Computed values

When the (010) NbTi₂HfN₄ surface in C2/m, monoclinic (6.1 Å film) is calculated with PBEsol, the surface energy is 2.9 J/m2. We ran rev-vdW-DF2 on WTaSe₂Te₂ in P3m1, trigonal (remark: doubtful: the average over energy may be far from the value at the Fermi level itself, and can even change the other way) and found that its density of states within about 0.4 eV of the Fermi level is 0.434 states/eV per atom. When the (001) NiPd surface in Pmmn, orthorhombic (10.8 Å film) is calculated with PBE, the surface energy is 1.6 J/m2. When a neutral In-on-As antisite (site 2 of 2) in In4GaAs2Sb3 in Cm (30-atom cell, from the pure elements) is calculated with PET-OMat-S (machine-learned potential), the formation energy is 1.5 eV.